Crystal & Space group & Functional & Result \\
\hline
CuSr & P63/mmc & r2SCAN+rVV10 & 3d orbital population per Cu atom (occupied states) 9.9; DOS-weighted average of E − EF over occupied Cu 3d states -3.05 eV \\
ZrRaO3 & Pm-3m & r²SCAN & 4d orbital population per Zr atom (occupied states) 1.8; occupied Zr 4d band centre relative to the VBM -2.55 eV; 2p orbital population per O atom (occupied states) 5.1; occupied O 2p band centre relative to the VBM -1.55 eV \\
VTiC & P3m1 & r²SCAN & 3d orbital population per Ti atom (occupied states) 2.8; DOS-weighted average of E − EF over occupied Ti 3d states -2.04 eV; 3d orbital population per V atom (occupied states) 3.8; DOS-weighted average of E − EF over occupied V 3d states -2.05 eV; 2p orbital population per C atom (occupied states) 3.3; DOS-weighted average of E − EF over occupied C 2p states -3.87 eV \\
Ga2Ti5Ge & I4/mcm & r²SCAN & 4s orbital population per Ge atom (occupied states) 1.4; DOS-weighted average of E − EF over occupied Ge 4s states -9.16 eV; 4p orbital population per Ge atom (occupied states) 3.3; DOS-weighted average of E − EF over occupied Ge 4p states -3.03 eV \\